First-principles data

Task: estimate the hybrid DFT (HSE06) result for Cs2YbBrCl3 (Immm).
Answer: enthalpy of mixing ΔH<sub>mix</sub> from the I4/mmm end members Cs<sub>2</sub>YbCl<sub>4</sub> and Cs<sub>2</sub>YbBr<sub>4</sub> 18.61 meV/atom